First-principles data

| Formula | Space group | System | Functional | Remark | Result |
|---|---|---|---|---|---|
| theta-CuAl2 | I4/mcm | Pt on Al's site | RPBE | not checked against measurements | lowest eigenvalue of the elastic dipole tensor (positive for lattice expansion) -5.1 eV; intermediate principal elastic dipole component (sign convention: positive = expansive) -1.3 eV; elastic dipole tensor, max. principal value (> 0 for expansion) 1.5 eV |
| ligand-exchange pathway from SiHCl₃ + Al(CH₃)₃ to SiHCl₂CH₃ + Al(CH₃)₂Cl in the gas phase | - | - | transition-state theory with Eckart tunneling on r2SCAN-D4//ωB97X-D3(BJ) | not checked against measurements | log₁₀ of the rate coefficient in cm³ molecule⁻¹ s⁻¹ at 100 °C in the high-pressure limit -23.7; log₁₀ of the rate coefficient in cm³ molecule⁻¹ s⁻¹ at 200 °C in the high-pressure limit -21.9; log₁₀ of the rate coefficient in cm³ molecule⁻¹ s⁻¹ at 300 °C in the high-pressure limit -20.7; log₁₀ of the rate coefficient in cm³ molecule⁻¹ s⁻¹ at 400 °C in the high-pressure limit -19.8 |
| gas-phase reaction RhF3 + H2 → RhHF2 + HF | - | - | ωB97M(2)//PBE0-D3(BJ) | not checked against measurements | enthalpy change of the reaction at 298 K -85.7 kJ/mol |
| hydroxylated α-cristobalite SiO₂(101) with 4.9 single silanols per nm² | - | reaction O-Hf(MeCp)2(OMe)* + H2O → O-Hf(MeCp)2(OH)* + MeOH (co-reactant's ligand exchange; following O-H* + Hf(MeCp)2Me(OMe) → O-Hf(MeCp)2(OMe)* + CH4; the grafted Hf is bonded to one O of the surface), surface supercell of 1.63 nm² | r2SCAN+rVV10 | this method missed its lab check on barriers; a higher saddle may lie on the way | activation barrier relative to the adsorbed state 1.34 eV; saddle-point energy relative to the separated reactants 0.58 eV; reverse activation barrier measured from the adsorbed final state 0.72 eV |
| otherwise H-terminated Si(001)-2×1 | - | band of the antisymmetric stretch of H bonded to Ge and Si (one mode per cell) at the reacting site after the step Cl* + H* → HCl(g) (with both atoms from the first of two neighbouring top atoms that aren't dimerised (SiH-Cl and GeH-H); each site atom also has an outer H), simulation cell of 2.4 nm² | rev-vdW-DF2 | not checked against measurements; the product may have lower forms | surface-normal component of the infrared intensity per cell 6.4 km/mol |
| amorphous mixed oxide of indium, gallium and zinc in the atomic proportions 3:1:2 | - | Zn atom (bonded to 4 O at 1.95 to 2.04 Å), pristine structure from quench run 5 | DFT (r2SCAN) | such values missed their lab check; a learned potential made the glass | ⁶⁷Zn quadrupolar coupling constant C_Q 13.3 MHz; EFG asymmetry parameter η 0.63 |
| gaseous AlBr3(PMe3) | - | name: tribromo(trimethylphosphine)aluminium | ωB97M-V without VV10//ωB97X-D3(BJ) | - | dipole moment μ 7.35 D |
| SiHMe3 adsorbed on bare Ru(0001) | - | coverage 0.99 per nm², intact | rev-vdW-DF2 | at best metastable, as a reacted form is lower in r2SCAN+rVV10 | shortest bond length between an H atom of the adsorbate and an Ru atom of the surface 2.02 angstrom |
| Os₂Al₃-type Ru₂Al₃(110) carrying a lone N adsorbate in every surface cell | - | surface unit cell of area 155 Å² | LAK + Boltzmann transport | the same calculation in r2SCAN missed its lab check on pure metals | drift-momentum loss fraction 1 − p on electron scattering (specular = 0) 0.563; direction-averaged (ρ − ρ_bulk)·d per surface of a thick film 28.86 μΩ cm nm; thickness-normalised excess resistivity Δρ·d for one surface of a thick film, current in the [1-10] direction 21.91 μΩ cm nm; thickness-normalised excess resistivity Δρ·d for one surface of a thick film, current in the [001] direction 35.86 μΩ cm nm; defect cross-section for diffuse scattering 24.1 Å²; added resistivity × thickness versus the clean surface, scaled to one defect per nm² 12.38 μΩ cm nm |
| hydrogen-terminated germanium (100)-(2×1) with one hydrogen atom at each end of every dimer | - | band of the Ge-H stretch of GeH bonded to three Ge (4 modes per cell) at the reacting site after the step Ge-H* + Hf(NEtMe)4 → Ge-Hf(NEtMe)3* + HNEtMe, simulation cell of 1.3 nm² | rev-vdW-DF2 | the product may have lower forms | mean harmonic wavenumber weighted by IR intensity 1946 cm⁻¹ |
| the gas-phase ion-pair formation e⁻ + TeH(SiMe3) → Te(SiMe3)⁺ + H⁻ + e⁻ | - | - | ωB97M-V//ωB97X-D3(BJ) | not checked against measurements | minimum energy thermochemically required for the reaction at 0 K 9.87 eV |
| amorphous ternary oxide containing indium and zinc in a mole ratio of 1 to 3 | - | O atom (bonded to 4 Zn; 2.96 Å from the defect) at interstitial H (charge -1; as H on metal; nearest metals Zn at 1.7 Å, Zn at 1.8 Å, Zn at 2.5 Å, Zn at 2.6 Å and Zn at 3.0 Å) | DFT (r2SCAN) | such values missed their lab check; a learned potential made the glass; usually not the lowest form at this charge; includes a lasting rearrangement of the glass | ¹⁷O quadrupolar coupling constant C_Q -3.73 MHz; EFG asymmetry parameter η 0.21 |
| isolated N⁰–Hg⁰ atom pair | - | lowest-energy state found, with respect to the isolated atoms | scalar-relativistic PBE0 | not checked against measurements | interatomic potential energy U(r) at r = 1.8 Å 1.390 eV; interatomic potential energy U(r) at r = 2 Å 0.463 eV; interatomic potential energy U(r) at r = 2.2 Å 0.155 eV; interatomic potential energy U(r) at r = 2.4 Å 0.055 eV |
| chlorine adatom on the bare monoclinic HfO₂ (001) facet | - | coverage of 0.95 nm⁻² | ωB97M-V//r2SCAN+rVV10 | not checked against measurements; the surface is metastable, as it has a lower form; a bond of the surface opens | E_ads (negative for stable adsorption) -2.02 eV; binding energy relative to ½ Cl₂ (negative = more stable than ½ Cl₂) -0.77 eV |
| the reaction IrH(PF3)2* → Ir(PF3)2* + H* on Al/Ir-terminated IrAl(110) | - | - | RPBE//rev-vdW-DF2 | this method puts whole depositions too far uphill | ΔE_rxn (species adsorbed separately) -0.14 eV |
| TiSi2 | Cmcm | 0.2 at.% excess Si | r2SCAN + dilute-defect thermodynamics | this method missed its lab check on diffusion in compounds; a lower path may exist | effective Arrhenius activation energy at 300 °C for vacancy-mechanism diffusion along [010] via V_Ti, vacancy formation included 6.63 eV; effective diffusion activation energy parallel to b at 300 °C, divacancy mechanism, including formation and migration terms 4.67 eV; sum of effective formation and migration energies for Ti interstitial diffusion along b at 300 °C 9.39 eV |